Computed values

crystal, space group, theory, clean-limit coherence length [nm], product λ⟨ω²⟩ of EPC constant and mean square phonon frequency [meV²], λL (clean limit) [nm], ωln [meV]
AcAu5In, I-4m2, DFT-PBEsol, 1115, 38, 49, 7.2
BeZrB, "P6₃/mmc, hexagonal", DFT-PBEsol, 764, 898, 47, 36.7